First-principles data

Within r²SCAN, La on Hf's site next to a vacancy of O in monoclinic HfO2 (space group P21/c) (charge +1, on the O site with 3 Hf at 2.04 to 2.14 Å) is found to have a Hf Bader charge (one atom, 3.0 Å from the defect center) of 2.60 e, an average Bader charge of 3 O atoms 3.2 Å from the defect center of -1.35 e, an O Bader charge (one atom, 3.9 Å from the defect center) of -1.36 e, a Hf Bader charge (one atom, 3.9 Å from the defect center) of 2.65 e, an O Bader charge (one atom, 4.5 Å from the defect center) of -1.33 e and an O Bader charge (one atom, 4.7 Å from the defect center) of -1.35 e.

A Hf atom (in Cl3H2HfO3Si; bonded to 3 O, and to 2 O of the surface) of the adsorbed product of the step Hf-O-H* + SiCl4 → Hf-O-SiCl3* + HCl (earlier: HfCl4 binds at O-H and loses Cl as HCl, then H2O replaces the grafted group's Cl with OH, releasing HCl (three times)) on hydroxylated α-cristobalite SiO₂(101) (single silanols, 4.9 OH/nm²) (coverage 0.61 per nm²) was studied in r2SCAN on r2SCAN+rVV10 geometries (remark: the product may have lower forms), where its ground-state Bader charge of Hf equals 2.64 e, its Bader atomic charge q(Hf) in the core-hole final state, hole charge counted equals 2.82 e and its Bader electrons gained by the adsorbate upon core-hole creation (overestimates the charge transfer) equals 0.31.

Within r²SCAN, the point defect Pt_{Hf} in ordered Hf₀.₅Zr₀.₅O₂ (space group Pc, no. 7) (polar orthorhombic phase, Hf and Zr in alternate (001) planes, charge -2) is found to have a Hf Bader charge (one atom, 3.7 Å from the defect center) of 2.65 e, an average Bader charge of 2 Zr atoms 4.1 Å from the defect center of 2.66 e and a Zr Bader charge (one atom, 4.3 Å from the defect center) of 2.64 e.